DFT results

Q: What does transition-state theory on r2SCAN+rVV10 give for the reaction O-H* + Ir(MeCp)(chd) → O-Ir(MeCp)(chd·H)* (Ir(MeCp)(chd) = (1,3-cyclohexadiene)(methylcyclopentadienyl)iridium) at a full inhibitor layer of (dimethylamino)trimethylsilane (bound by SiMe3(NMe2) + H* → SiC3H9* + C2H7N; 2.8 per nm²) on a-SiO2 (4.1 OH/nm²) (1.45 nm² surface unit cell, gas-phase pressure of 10 Pa) (remark: not checked against measurements; from a constrained structure, not a true saddle; one patch of a glass that a learned potential made; the final products' energy is unknown; the slab has a lower form; with estimated vibrations)?
A: The log10 of the net turnover frequency in s⁻¹ at 150 °C, neglecting competing reactions is -60.1, the log10 of the net turnover frequency in s⁻¹ at 250 °C, neglecting competing reactions is -49.0 and the log10 of the net turnover frequency in s⁻¹ at 350 °C, neglecting competing reactions is -41.4.

Q: What does transition-state theory on rev-vdW-DF2//r2SCAN+rVV10 give for the reaction Mo(CO)6 → Mo(CO)5* + CO* at a full inhibitor layer of aniline (bound by aniline → C6H6N* + ½ H2; 2.7 per nm²) on bare W(110) (1.48 nm² cell, gas at 10 Pa) (remark: not checked against measurements; from a constrained structure, not a true saddle; the top may be a constrained point on the way into the layer; with estimated vibrations)?
A: The log10 of the net turnover frequency in s⁻¹ at 150 °C, neglecting competing reactions is -3.5, the log10 of the net turnover frequency in s⁻¹ at 250 °C, neglecting competing reactions is -3.3 and the log10 of the net turnover frequency in s⁻¹ at 350 °C, neglecting competing reactions is -3.2.